- an As dangling bond (backed by one Al, one Ga and one In) with added Br near the interface of Al2O3 on As-terminated In0.5Ga0.5As(001), 0.8 Å into the In0.5Ga0.5As from interface 2, the lower As-terminated (001) face of In0.5Ga0.5As against Al2O3: DFT (r2SCAN) (remark: one site in one model; shallow levels aren't counted; a lower structure may be missing; the passivant doesn't stay bonded at the defect; includes a wider rearrangement of the stack; the defect moves or rebonds away from this site) stable charge across the gap of In0.5Ga0.5As -2 e